r2SCAN meta-GGA predicts that MAX-phase InZr₂N (ε_biax = +1.5% in the (0001) plane) has a volume per atom of 17.8 Å3/atom.

HSE06 hybrid DFT gives Al₄InRhY (space group P4/mmm, No. 123) a calculated energy band gap of 0.00 eV.

HSE06 hybrid DFT gives Ge₅Si (space group I4̄m2, No. 119) a calculated energy band gap of 1.04 eV.

rev-vdW-DF2 predicts that CaZr2Ir2 (space group I4/mmm) has a volume per atom of 22.3 Å3/atom.